At the r2SCAN+SOC level, Ta replacing Au in A15 AuV3 (site fraction 1/8) shows a D(E) averaged from about 0.4 eV below to about 0.4 eV above E_F of 1.225 states/eV per atom.

According to DFT-PBEsol, a neutral vacancy on the Ta sublattice in WTaSi4 in C2/m (36-atom supercell) has a D(E) averaged from about 0.4 eV below to about 0.4 eV above E_F of 0.296 states/eV per atom.

According to DFT (r2SCAN), a (10-10)-oriented Ga3CoLa3Ge2 surface in P-62m (slab thickness = 12.4 Å) has a calculated E_gap of 0.00 eV.

According to DFT (r2SCAN), a neutral Sb-on-In antisite in Au2InSb in P-6m2 (32-atom supercell) has a D(E) averaged from about 0.4 eV below to about 0.4 eV above E_F of 0.385 states/eV per atom.

At the DFT-PBEsol level, Ge substituting for Se in PdSe in P42/m (1 in 16) shows a D(E) averaged from about 0.4 eV below to about 0.4 eV above E_F of 0.320 states/eV per atom.

At the HISS level, Ag replacing Pt (next to 12 Pt) in Pt4Mo in I4/mmm (5% Ag-doped) shows a D(E) averaged from about 0.4 eV below to about 0.4 eV above E_F of 0.609 states/eV per atom.

According to hybrid DFT (HSE06), a (100)-oriented AuRbSeS2 surface in C2/c (slab thickness = 9.1 Å) (remark: doubtful: the cells may differ in a second way, such as a distortion that only some of them made, so their differences needn't come from the stated change) has a calculated direct gap E_g,dir of 2.538 eV.

At the DFT-PBEsol level, Zr replacing Hf in CuHf4Si in P4/mcc (site fraction 1/16) shows a D(E) averaged from about 0.4 eV below to about 0.4 eV above E_F of 0.946 states/eV per atom.